DFT results

## tetragonal Hf3Zn2 [P4/mmm, tetragonal], (1 0 1) face, film thickness 6.3 Å
r2SCAN meta-GGA results
DOS within ~0.2 eV of EF: 0.990 states/eV per atom

## CeSi2 [I41/amd], (110) surface, 10.0 Å film
HSE06 hybrid DFT results
electron work function: 3.63 eV